TiSnSe2S2 in P3m1, 2 + 2 superlattice | SevenNet-l3i5+D3(BJ) (machine-learned potential) | elastic constant C44: 8.17 GPa | highest zone-centre vibration of the computed cell: 324.8 cm⁻¹ | Poisson's ratio (Hill average): 0.303
CdMgZn$_{2}$S$_{4}$ in P$\bar{4}$2m | PET-MAD-S 1.6 (machine-learned potential) | elastic constant C44: 34.66 GPa | highest zone-centre vibration of the computed cell: 358.5 cm⁻¹ | Poisson's ratio (Hill average): 0.335 | longitudinal speed of sound in a polycrystal: 5.136 km/s | transverse speed of sound in a polycrystal: 2.561 km/s | elastic Debye temperature: 306.9 K
MgCdZn$_{2}$O$_{4}$ in P4/mmm, superlattice with a 1 + 1 repeat | DFT (LDA) | elastic constant C44: 72.27 GPa
MnFeCo$_{4}$Ni$_{2}$ in P3m1, superlattice with a 1 + 1 repeat | SevenNet-0 (machine-learned potential) | elastic constant C44: 70.71 GPa | Poisson's ratio (Hill average): 0.343 | longitudinal speed of sound in a polycrystal: 5.819 km/s | transverse speed of sound in a polycrystal: 2.842 km/s | elastic Debye temperature: 431.5 K
Pb$_{2}$FeSe$_{2}$Te in P3m1 | PET-OMat-S (machine-learned potential) | elastic constant C44: 29.76 GPa | highest zone-centre vibration of the computed cell: 148.6 cm⁻¹
Mg$_{2}$ZnAs$_{2}$ in P$\bar{4}$m2 | PET-OMat-S (machine-learned potential) | elastic constant C44: 39.19 GPa | highest zone-centre vibration of the computed cell: 225.8 cm⁻¹
AgCuAl in I4mm | MACE-MPA-0 (machine-learned potential) | elastic constant C44: 63.03 GPa | Poisson's ratio (Hill average): 0.394
HfMoCN in P$\bar{3}$m1, superlattice with a 2 + 2 repeat | PET-OMAD-S (machine-learned potential) | elastic constant C44: 166.0 GPa | Poisson's ratio (Hill average): 0.265 | longitudinal speed of sound in a polycrystal: 6.539 km/s | transverse speed of sound in a polycrystal: 3.700 km/s | elastic Debye temperature: 548.8 K
Ba$_{2}$TiRuO$_{6}$ in P4/mmm | SevenNet-0 (machine-learned potential) | elastic constant C44: 84.69 GPa | highest zone-centre vibration of the computed cell: 549.6 cm⁻¹ | Poisson's ratio (Hill average): 0.286 | longitudinal speed of sound in a polycrystal: 6.196 km/s | transverse speed of sound in a polycrystal: 3.394 km/s | elastic Debye temperature: 476.0 K
Zn4TeSSe2 in P3m1, trigonal, 1 + 1 superlattice | PET-MAD-S 1.6 (machine-learned potential) | elastic constant C44: 24.89 GPa | Poisson's ratio (Hill average): 0.291 | longitudinal speed of sound in a polycrystal: 4.359 km/s | transverse speed of sound in a polycrystal: 2.368 km/s | elastic Debye temperature: 275.1 K
Rb$_{2}$SnCdI$_{6}$ in P4/m | PET-OMat-S (machine-learned potential) | elastic constant C44: 6.18 GPa | highest zone-centre vibration of the computed cell: 107.4 cm⁻¹
Ti4P2IBr in P-6m2, 1 + 1 superlattice | PET-OMat-S (machine-learned potential) | elastic constant C44: 66.43 GPa | Poisson's ratio (Hill average): 0.225 | longitudinal speed of sound in a polycrystal: 5.538 km/s | transverse speed of sound in a polycrystal: 3.299 km/s | elastic Debye temperature: 414.0 K
In$_{3}$NPSb in P3m1 | PET-OMat-S (machine-learned potential) | elastic constant C44: 18.19 GPa | highest zone-centre vibration of the computed cell: 483.8 cm⁻¹
MoCrAlC in P6$_{3}$mc | PET-OMat-S (machine-learned potential) | elastic constant C44: 115.9 GPa | highest zone-centre vibration of the computed cell: 611.4 cm⁻¹ | Poisson's ratio (Hill average): 0.250 | longitudinal speed of sound in a polycrystal: 7.074 km/s | transverse speed of sound in a polycrystal: 4.083 km/s | elastic Debye temperature: 584.0 K
TaVC in P3m1 | SevenNet-0 (machine-learned potential) | elastic constant C44: 63.78 GPa | highest zone-centre vibration of the computed cell: 542.4 cm⁻¹ | Poisson's ratio (Hill average): 0.327 | longitudinal speed of sound in a polycrystal: 5.381 km/s | transverse speed of sound in a polycrystal: 2.726 km/s | elastic Debye temperature: 388.4 K
Fe6NiPt in P4/mmm, 1 + 1 superlattice | EAM (force field) (remark: doubtful: it relaxed to a cell whose proportions differ from the given one's by over 8%) | elastic constant C44: 124.1 GPa | Poisson's ratio (Hill average): 0.319 | longitudinal speed of sound in a polycrystal: 5.309 km/s | transverse speed of sound in a polycrystal: 2.737 km/s | elastic Debye temperature: 403.9 K